At the r2SCAN+rVV10 level, CsHf2Se6 (No. 71) shows a volumetric mass density of 6.85 g/cm^3, an energy above the lowest-energy combination of other phases of 22 meV/atom, a cohesive energy (E_coh) of 4.70 eV/atom and a density of states at the Fermi level of 0.07 per eV per atom.

At the r2SCAN level, LiTaNb (Cmme) shows a volumetric mass density of 8.39 g/cm^3, an energy above the lowest-energy combination of other phases of 45 meV/atom, a cohesive energy (E_coh) of 5.28 eV/atom and a density of states at the Fermi level of 0.99 per eV per atom.

According to r2SCAN, Ti2Mn2SiC3 (No. 194) has a ΔH_f of -0.53 eV/atom.

At the r2SCAN+D4 level, LaBiO2Te (No. 63) shows a net spin moment of 0.00 μ_B/atom.

According to PBE, TaOsGe (No. 62) has a volumetric mass density of 15.55 g/cm^3, an energy above the lowest-energy combination of other phases of 25 meV/atom, a cohesive energy (E_coh) of 6.94 eV/atom and a density of states at the Fermi level of 0.64 per eV per atom.

According to r2SCAN, ThCoB4 (No. 123) has a net spin moment of 0.00 μ_B/atom.

According to PBE, Rb2Tl(BF4)3 (Imm2) has a volume per atom of 18.2 Å³ per atom.

According to r2SCAN+rVV10, RbK4As2 (No. 166) has a ΔH_f of -0.47 eV/atom.

At the PBE level, vacancy-ordered double perovskite Cs2PdCl6 (Fm-3m) shows a volume per atom of 32.7 Å³ per atom.

According to HSE06+D3, Hg3S2 (C2/c) has a net spin moment of 0.00 μ_B/atom.

At the r2SCAN+rVV10 level, TlCaBr3 (No. 62) shows a volumetric mass density of 4.93 g/cm^3, an energy above the lowest-energy combination of other phases of 14 meV/atom and a cohesive energy (E_coh) of 3.57 eV/atom.

At the HSE06 level, Ba2PdTeO6 (Fm-3m) shows a calculated minimum direct band gap of 1.81 eV.

According to HSE06, KAlTiO4 (P63) has a calculated minimum direct band gap of 6.08 eV.

At the r2SCAN linear response, mean field level, CsYMnS3 (No. 63) shows a Néel temperature in the mean-field approximation (linear response) of 274 K.

At the r2SCAN+rVV10 level, ThFe2Br (P-3m1) shows a ΔH_f of -0.58 eV/atom.

According to r2SCAN, Hg2ZrOF6 (No. 227) has a volume per atom of 13.6 Å³ per atom.

According to r2SCAN+rVV10, MoCl3 (Pmmn) has a volumetric mass density of 3.47 g/cm^3 and a cohesive energy (E_coh) of 3.71 eV/atom. When MoCl3 (phase not stated) is measured, the density is 3.74 g/cm³.

At the PBE level, Ta3Os4IrB2 (No. 127) shows a ΔH_f of -0.41 eV/atom.

According to r2SCAN+U, FeNbBr6 (No. 5) has a volumetric mass density of 4.19 g/cm^3 and an energy above the lowest-energy combination of other phases of 25 meV/atom.

According to HSE06, Sc3Cu3Sb4 (No. 220) has a calculated electronic band gap of 0.56 eV.

According to PBE, YCu2Si2 (No. 139) has a volumetric mass density of 5.71 g/cm^3, an energy above the lowest-energy combination of other phases of -114 meV/atom, a cohesive energy (E_coh) of 4.68 eV/atom and a density of states at the Fermi level of 0.25 per eV per atom.

At the PBE level, BaBOF3 (P21) shows a ΔH_f of -3.23 eV/atom.

According to r2SCAN, AuInCl4 (No. 15) has a volumetric mass density of 4.31 g/cm^3, an energy above the lowest-energy combination of other phases of 26 meV/atom and a cohesive energy (E_coh) of 2.85 eV/atom.

According to r2SCAN+rVV10, Li2ScInBr6 (No. 12) has a net spin moment of 0.00 μ_B/atom.